| Crystal | Symmetry | System | Functional | Remark | Result |
|---|---|---|---|---|---|
| trigonal V<sub>2</sub>N | P-31m, #162 | germanium at an interstitial site (Ge<sub>i</sub>) | RPBE on r2SCAN geometries | not checked against measurements | solution energy (against bulk Ge) 4.77 eV |
| cubic PtAl<sub>2</sub> | Fm-3m, #225 | manganese-for-aluminum substitution (Mn<sub>Al</sub>) | PBEsol on r2SCAN geometries | not checked against measurements | solution energy (against bulk Mn and bulk Al) 1.61 eV |
| cubic Ni<sub>3</sub>Si | Pm-3m, #221 | scandium-for-nickel substitution (Sc<sub>Ni</sub>) | optB86b-vdW on r2SCAN geometries | not checked against measurements | solution energy (against bulk Sc and bulk Ni) 0.24 eV |
| orthorhombic Mo<sub>2</sub>C | Pbcn, #60 | manganese-for-molybdenum substitution (Mn<sub>Mo</sub>) | PBEsol on r2SCAN geometries | not checked against measurements | solution energy (against bulk Mn and bulk Mo) 0.60 eV |